Simulation summary

Sc11Ti8Sb8Te3 (I4/mmm, No. 139) by DFT (PBEsol) → calculated density 5.85 g/cc, decomposition energy ΔEd (compound minus competing phases) 13 meV per atom, DOS at EF 0.89 per eV per atom
OsRh31Ge16 (Pm) by r2SCAN meta-GGA → calculated density 11.20 g/cc, decomposition energy ΔEd (compound minus competing phases) 62 meV per atom, cohesive energy 5.38 eV atom⁻¹, DOS at EF 0.75 per eV per atom
AgVO4 (C2/c) by r2SCAN+U → calculated density 4.32 g/cc, decomposition energy ΔEd (compound minus competing phases) 97 meV per atom
Ac3GeTe2 (I4/mmm) by r2SCAN+rVV10 → calculated density 7.63 g/cc, decomposition energy ΔEd (compound minus competing phases) 54 meV per atom, cohesive energy 4.99 eV atom⁻¹, DOS at EF 0.44 per eV per atom